Computed values

Q: What does B2GP-PLYP-D3(BJ)//ωB97X-D3(BJ) give for gaseous MoO2(NH2)2 (name: diamidodioxomolybdenum) (remark: not checked against measurements; spin-contaminated)?
A: The IE_v is 9.74 eV.

Task: estimate the r2SCAN+rVV10 result for tetragonal (P42/nmc) HfO2 with Y on 6.25% of the cation sites and F on 3.12% of the anion sites (stress-free, one quasi-random Hf30Y2O62F2 cell) (remark: the tetragonal cell is distorted, and is tetragonal only on average; the atoms moved further after the cell was relaxed, which leaves some stress).
Answer: effective CN of F 2.5 and mean bond length around F 2.176 Å

Task: estimate the optB88-vdW//rev-vdW-DF2 result for atomic H adsorbed on Al-terminated θ-CuAl2(001) precovered with 4.1 C2H5 per nm² (1.46 nm² cell) (remark: the same calculation in rev-vdW-DF2 missed its lab check on clean surfaces; the surface itself rearranges).
Answer: formation energy w.r.t. H2 gas -0.18 eV and change in adsorption energy relative to the clean surface (positive = weaker binding) -0.04 eV

Task: estimate the scalar-relativistic r2SCAN result for the C–Ca pair (neutral atoms, isolated) (lowest-energy electronic solution found).
Answer: energy of the next electron configuration found above the lowest at 1.6 Å separation 0.02 eV, energy of the next electron configuration found above the lowest at 1.8 Å separation 0.15 eV and energy of the next electron configuration found above the lowest at 2 Å separation 0.54 eV

Q: What does r2SCAN-D4//ωB97X-D3(BJ) give for the gas-phase ion-pair formation e⁻ + MoCl5(OMe2) → MoCl5⁻ + Me2O⁺ + e⁻ (remark: not checked against measurements)?
A: The minimum energy thermochemically required for the reaction at 0 K is 6.22 eV.

Task: estimate the r2SCAN ΔSCF result for a substitutional F impurity at the O site complexed with a substitutional P impurity at the Si site in sinoite (disilicon dinitride oxide) (charge 0, atom: P with 3 N at 1.73 to 1.76 Å, part of the defect) (remark: such values missed their lab check, which had only other elements).
Answer: P 2p core-level binding energy shift relative to substitutional P on the Si site in charge state +1 -3.59 eV, initial-state component of the P 2p XPS chemical shift, referenced to phosphorus substituting for silicon in the +1 charge state -3.46 eV and final-state contribution to the P 2p core-level shift relative to P on the Si site in charge state +1 -0.13 eV

Task: estimate the rev-vdW-DF2//r2SCAN+rVV10 result for the reaction Ru(tmm)(CO)3 → Ru(tmm)(CO)2* + CO* (Ru(tmm)(CO)3 = tricarbonyl(trimethylenemethane)ruthenium) at a full inhibitor layer of butanal (bound by butanal → C4H7O* + ½ H2; 5.6 per nm²) on clean (100)-oriented TiN surface (in-plane cell area 1.78 nm²) (remark: not checked against measurements; a higher saddle may lie on the way; from a constrained structure, not a true saddle; its electronic state is in doubt; the inhibitors move aside, over an unknown barrier).
Answer: energy barrier with respect to the adsorbed state 2.66 eV

Task: estimate the ωB97M-V//r2SCAN+rVV10 with a CCSD(T) cluster correction result for the reaction O-MoCl2(OH)2* + H2O → O-MoCl(OH)3* + HCl (co-reactant's ligand exchange; following O-H* + MoCl5 → O-MoCl4* + HCl and then O-MoCl4* + H2O → O-MoCl3(OH)* + HCl and then O-MoCl3(OH)* + H2O → O-MoCl2(OH)2* + HCl; the grafted Mo is bonded to one O of the surface) on α-cristobalite SiO2(101) terminated by 4.9 non-geminal single silanol groups per nm² (in-plane supercell area 1.63 nm²) (remark: r2SCAN+rVV10 missed its lab check on barriers; a lower path may exist; other bonds change too).
Answer: activation energy with respect to the adsorbed reactant 0.87 eV, transition-state energy relative to the separated reactants 0.06 eV, reverse barrier from an intermediate 0.65 eV and maximum uphill energy along the full pathway through desorption, from any state to any later one 1.01 eV

Q: What does hybrid DFT (HSE06) give for B on Hf's site in HfZrO4 (P21) (an ordered alloy)?
A: The minimum B–O interatomic distance in charge state +3 is 1.40 Å, the off-center displacement of B (charge state +3) is 1.13 Å, the minimum B–O interatomic distance in charge state +2 is 1.43 Å, the off-center displacement of B (charge state +2) is 1.14 Å, the minimum B–O interatomic distance in charge state +1 is 1.48 Å and the off-center displacement of B (charge state +1) is 0.99 Å.

Task: estimate the RPBE//rev-vdW-DF2 result for m-Nb12O29 (remark: not checked against measurements; has imaginary modes; open d shells are described poorly without a U).
Answer: E_form -2.51 eV/atom

Task: estimate the PBEsol on rescaled r2SCAN geometries result for F trapped at a vacancy in aluminum (Fm-3m) (fluorine uptake from gaseous F2 at a site bordered by 3 Al, counting the cost of creating the vacancy) (remark: not checked against measurements).
Answer: solution energy without ZPE correction -2.34 eV and heat of solution with the ZPE correction calculated in r2SCAN -2.32 eV

Q: What does dielectric-dependent range-separated hybrid r2SCAN give for Sn adatom on free-standing monolayer 2H-WS2 (remark: such values missed their lab check)?
A: The ε(+2/+1) − Ev is 0.12 eV, the Ec − ε(+2/+1) is 2.81 eV, the charge-state transition energy E(+2/+1) on the absolute vacuum scale is -6.31 eV, the ε(+1/0) − Ev is 1.33 eV, the Ec − ε(+1/0) is 1.59 eV and the charge-state transition energy E(+1/0) on the absolute vacuum scale is -5.10 eV.

Task: estimate the rev-vdW-DF2 result for adsorbed HCl on Ru(0001) with preadsorbed Cl at 7.9 atoms/nm² (slab cell with a surface area of 1.02 nm²).
Answer: intra-adsorbate Cl–H bond length 1.30 Å

Q: What does LAK on r2SCAN geometries give for an O atom (bonded to 2 In and 1 Ga; 3.73 Å from the defect) at an O vacancy holding one H (charge +1; as H on metal; the missing O was bonded to 1 In and 2 Ga; nearest metals Ga at 2.1 Å, In at 2.3 Å, Ga at 2.7 Å, Ga at 3.3 Å and In at 3.5 Å) in a-In-Ga-O (cation ratio In:Ga = 3:1) (remark: such values missed their lab check; a learned potential made the glass)?
A: The ¹⁷O C_Q is 4.23 MHz.

Task: estimate the hybrid DFT (HSE06) result for extra H atom at an interstitial site near the amorphous HfO2/amorphous InGaZn4O7 interface (a-HfO2, 1.1 Å from interface 1, 1 O (q = +1) or 1 Hf + 1 Zn (q = -1) neighbors, EF at a-InGaZn4O7 VBM, chemical potential from the H2 molecule) (remark: one site in one model; not checked against measurements).
Answer: ΔHf (q = +1) -2.93 eV

Task: estimate the ωB97M-V//ωB97X-D3(BJ) result for the gas-phase fragmentation of RhCl(NH2)⁺ to Cl⁺ and neutral Rh(NH2) (remark: not checked against measurements).
Answer: dissociation energy D_0 7.56 eV

Task: estimate the r2SCAN+rVV10//rev-vdW-DF2 result for the reaction CH3CH(CH3)NH* → CH3CH(CH3)N* + H* on Si-terminated NiSi2(111) (remark: the same calculation in rev-vdW-DF2 missed its lab check).
Answer: activation energy from the adsorbed reactant 1.81 eV

Q: What does RPBE give for an ordered alloy with Sn on 1 of 2 Ge sites in germanium (Fd-3m) (neutral GeSn supercell, space group F-43m)?
A: The mean lattice parameter ⟨a⟩ (host-cell basis) is 6.282 Å.

Q: What does RPBE on rescaled r2SCAN geometries give for the B-O pair (interstitial B and interstitial O) in Cu (Fm-3m) (108-site supercell) (remark: not checked against measurements; the lone B has another site of nearly the same energy)?
A: The binding energy (most stable structure identified, positive for attraction and negative for repulsion) is 0.410 eV.

Task: estimate the PBE0-D3(BJ) result for gaseous Zr(NMe2)3(NSi2H6) (NSi2H6: disilylamido).
Answer: molecular dipole moment 2.73 D, E_HOMO -6.25 eV, computed HOMO/LUMO gap, ΔEH-L 5.87 eV, ZPVE 789.0 kJ/mol, standard entropy S° at 298 K 658 J/(mol K) and harmonic wavenumber of the most intense infrared absorption 982 cm^-1

Task: estimate the scalar-relativistic r2SCAN result for the O–F pair (neutral atoms, isolated) (most stable electronic state found within the spin-unrestricted approach) (remark: the basis may hold a barely bound electron too tightly).
Answer: excess of α over β electrons at an interatomic distance of 0.7 Å 1

Q: What does rev-vdW-DF2//r2SCAN+rVV10 give for the ligand transfer O* + TiF4 → O-TiF3* + F*, which hands F to a top Hf atom (originally bonded to 5 O) on bare amorphous HfO2 surface (1.19 nm² slab cell) (remark: not checked against measurements; a higher saddle may lie on the way; one patch of a glass that a learned potential made)?
A: The transition-state energy relative to the separated reactants is -1.84 eV and the activation barrier in the reverse direction is 0.08 eV.

Q: What does CCSD(T)//ωB97X-D3(BJ) give for OsO4 + SiH4 → OsH(O)3(SiH3O) (addition, gas phase) (remark: not checked against measurements; its basis overbinds saddles with such heavy atoms, so the barrier is probably too low)?
A: The enthalpy of activation at 298 K (singlet pathway, from separated reactants) is 130.3 kJ/mol.

Q: What does ωB97X-D3(BJ) give for gaseous WH2Cl2⁺ (doublet, cation of: dichlorodihydridotungsten)?
A: The Hirshfeld charge on W is 0.74 e, the Hirshfeld partial charge on each hydrogen atom is 0.00 e, the Hirshfeld partial charge on each chlorine atom is 0.13 e, the Hirshfeld spin on W is 0.94, the Hirshfeld spin on each H is 0.02 and the Hirshfeld spin on each Cl is 0.01.

Q: What does RPBE//r2SCAN+rVV10 give for the etch step *WF3 + *F → WF4(g) (the W is an adatom, and takes F from the terrace) on W(110) with a terrace F density of 3.5 per nm² (1.13 nm² slab cell) (remark: not checked against measurements)?
A: The ΔEr for forming the adsorbed products, before they desorb is 0.19 eV.

Q: What does r2SCAN+rVV10//rev-vdW-DF2 give for the bond-breaking step SiH4* → SiH3* + H* on fluorine-precovered molybdenum (110), 7.1 F nm⁻² (slab cell with a surface area of 1.12 nm²) (remark: the same calculation in rev-vdW-DF2 missed its lab check on clean surfaces' barriers; the layer rearranges into a higher form than its reference, and a lower one may exist; the clean surface's value is doubtful)?
A: The TS energy shift, covered minus clean surface, gas-referenced is 0.29 eV.

Q: What does r2SCAN+rVV10 give for an I atom (bonded to 3 Zn of the surface) of reacted SiH2I2 (split into H2ISi (on O) and I (on Zn)) on bare a-InGaZnO4 surface (coverage = 0.86/nm2) (remark: one small patch, and a learned potential made the glass; other products may be lower)?
A: The d_min(I_ads–Zn_surf) is 2.67 Å, the longest adsorbate–surface I–Zn bond is 2.78 Å and the height relative to the topmost heavy atom of the surface before adsorption is -0.7 Å.

Task: estimate the DFT (r2SCAN) result for the N interstitial complexed with the O interstitial in silicon (charge +1, Cs symmetry, local vibrational mode: the 4th highest of 6).
Answer: harmonic vibrational wavenumber 614 cm^-1, ¹⁸O-labelled mode wavenumber in the harmonic approximation (label replacing the ¹⁶O of the defect) 611 cm^-1 and harmonic LVM frequency ω with one ³⁰Si instead of ²⁸Si at a distance of 1.74 Å from the defect N atom 604 cm^-1

Q: What does scalar-relativistic PBE0 give for the In–Cs pair (neutral atoms, isolated) (lowest-lying state found, measured from the free-atom dissociation limit) (remark: not checked against measurements)?
A: The interatomic potential energy U(r) at r = 1.4 Å is 63.64 eV, the interatomic potential energy U(r) at r = 1.5 Å is 44.91 eV, the interatomic potential energy U(r) at r = 1.6 Å is 31.93 eV, the interatomic potential energy U(r) at r = 1.8 Å is 16.32 eV, the interatomic potential energy U(r) at r = 2 Å is 8.352 eV and the interatomic potential energy U(r) at r = 2.2 Å is 4.167 eV.

Q: What does hybrid DFT (HSE06) give for interstitial H near the interface of HfO2 on In-terminated InP(001) (1.5 Å into the InP from interface 2, the lower cation-terminated (001) face of InP against HfO2, bonded to 1 P at charge +1, bonded to 1 P at charge -1) (remark: one site in one model; one charge is only metastable; a charge may be bound only by the small cell; this method missed its lab check)?
A: The thermodynamic charge-state transition energy (0/-1) measured from the valence band top of amorphous HfO2 is 3.10 eV and the trap depth below the conduction band of amorphous HfO2, 0/-1 transition is 2.45 eV.

Task: estimate the r2SCAN+rVV10 result for rutile TiO2 with 1 Mg for Ti and 1 O vacancy in 8 formula units (lowest arrangement found, (110) film at 0% biaxial strain, space group Cm) (remark: not checked against measurements; for one orientation of the dopants).
Answer: strain energy relative to the unstrained cell 0.0 meV per formula unit and average in-plane normal stress (positive in tension) 0.0 GPa

Task: estimate the DFT (r2SCAN) result for an O atom (bonded to 2 Ga and 1 Zn; 3.91 Å from the defect) at an O vacancy (charge 0; the missing O was bonded to 1 In and 2 Ga; nearest metals Ga at 1.3 Å, Ga at 1.6 Å, In at 2.2 Å, In at 3.4 Å and Ga at 3.4 Å) in amorphous multicomponent oxide with In, Ga and Zn cations in a mole ratio of 1:4:1 (remark: not checked against measurements; a learned potential made the glass; with the core hole its sign may differ).
Answer: initial-state oxygen 1s core-electron binding energy minus its mean value in the film without defects 0.18 eV and initial-state O 1s core-level binding energy shift relative to the same atom in the defect-free structure 0.01 eV